First-principles data

Within r2SCAN meta-GGA, monoclinic Mg₃Au₈ in C2/m, #12 is found to have a mean interband ε2 from 800 to 2500 nm of 40.

Within r2SCAN meta-GGA, rhombohedral La₂AuAl₆Ge₄ in R-3m, #166 is found to have a mean interband ε2 from 800 to 2500 nm of 15.